Within GGA-PBE, Cu3Au-type Ag₃Au is found to have a bulk modulus of 103 GPa.
Within r2SCAN+D4, Al₂BN₃ in Cmc2₁ is found to have a volume of 8.7 Å³/atom.
Cu2Ag2SO in Cmm2 was studied in GGA-PBE, where its volume equals 19.1 Å³/atom.
I incorporated on the Se sublattice (I_Se) in rock-salt PbSe (on 1 of 16 sublattice sites) was studied in r2SCAN+rVV10 (remark: doubtful), where its substitution energy equals 0.31 eV.
A (001)-oriented film of PdAl (ca. 7 Å thick, outermost aluminum exchanged for germanium) was studied in GGA-PBE, where its density of states within about 0.2 eV of the Fermi level equals 0.333 states/eV per atom.
Within GGA-PBE, a nanosheet of Hf₄Se₃STe₄ (remark: doubtful: the cell and its end members may not have kept one structure) is found to have an energy of mixing from HfSeTe and HfSTe as such sheets of -1.088 meV/atom.
Within r2SCAN+rVV10, a neutral S vacancy (next to 1 Pt and 2 Sn) in SnPtS4 in P2/m (24-atom cell) is found to have a theoretical widest gap near the Fermi level of 1.026 eV and a theoretical gap between filled and empty levels of 1.026 eV.
Within GGA-PBEsol, a (001)-oriented film of CoRu (ca. 12 Å thick, outermost ruthenium exchanged for aluminum) is found to have a density of states within about 0.2 eV of the Fermi level of 1.340 states/eV per atom, a spin polarisation near the Fermi level of -15.01 % and a largest spin moment on one atom of 1.161 μB.
Within HSE, the (010) surface of Mg2STe in Cm (6.5 Å film) is found to have a theoretical band gap of 3.25 eV.
In experiments on Mo (bcc, Im-3m), the mean surface energy is 2.2 J/m². Within GGA-PBE, the (110) surface of Mo in Im-3m (13.4 Å film) is found to have a surface energy of 2.87 J/m2.
When MgB2 (P6/mmm) is measured, the band gap is 0 eV (a metal, no gap). MgB₂ in Cmmm was studied in GGA-PBE, where its theoretical band gap equals 0.00 eV.
A nanosheet of GeSb₂Se₄ in R3m (1 ML) was studied in rev-vdW-DF2 (remark: doubtful), where its ionization energy equals 5.81 eV.
Within GGA-PBE, RbNaClI in P4mm is found to have a lattice constant a of 4.564 Å, a lattice constant c of 7.561 Å, a density of 2.854 g/cm³, a mean distance to the nearest neighbour of 2.983 Å and a shortest distance between two atoms of 2.687 Å.
Within LDA, the β-TaNO(001) surface in P2₁/c (thickness t = 7.6 Å) is found to have an ionization energy of 7.20 eV.
the PtNiGe₂(010) surface in Pmc2₁ (thickness t = 11.9 Å) was studied in GGA-PBEsol, where its work function equals 4.79 eV.
As measured, the (110) surface of GaAs (F-43m) has a surface energy of 0.86 J/m² (zinc-blende, (110) face). Within GGA-PBEsol, the GaAs(110) surface (thickness t = 18.4 Å) (remark: doubtful: it includes the strain energy of another functional's geometry) is found to have a surface energy of 0.74 J/m2.